Ga2 S1 Se1 Te1 [#8] was studied in r²SCAN, where its enthalpy of formation equals -0.6 eV/atom.